Computed values

Within optPBE-vdW, the (100) surface plane of Cu8Se in I4/mmm (3.9 Å thick film) (remark: doubtful) is found to have a DOS near E_F (about ±0.2 eV) of 0.340 states/eV per atom.

Within r2SCAN meta-GGA, the (010) surface plane of TiWB2 in Pmc21 (4.5 Å thick film) is found to have a DOS near E_F (about ±0.2 eV) of 0.451 states/eV per atom.

Sc2SiS in R-3m was studied in r2SCAN-L, where its DOS near E_F (about ±0.2 eV) equals 0.274 states/eV per atom and its ⟨v_F⟩ equals 4.561 10⁵ m/s.

Within r2SCAN meta-GGA, a (11-20) film of Ti2InN (about 9 Å thick (on the ordered crystal's own axes), with Ga for the outermost In) is found to have a DOS near E_F (about ±0.2 eV) of 0.557 states/eV per atom.

The (100) surface plane of ScNiP in Pnma (6.3 Å thick film) was studied in DFT (PBEsol), where its DOS near E_F (about ±0.2 eV) equals 0.741 states/eV per atom.

The (100) surface of Mg5HfAu6 in C2/m (13.9 Å film) was studied in DFT (PBEsol), where its DOS near E_F (about ±0.2 eV) equals 0.384 states/eV per atom.

The (100) surface plane of Ag8Sn3 in C2/m (9.1 Å thick film) was studied in r2SCAN+SOC (remark: doubtful), where its DOS near E_F (about ±0.2 eV) equals 0.341 states/eV per atom.

La2AgSi2 in C2/m was studied in r2SCAN meta-GGA, where its DOS near E_F (about ±0.2 eV) equals 0.545 states/eV per atom.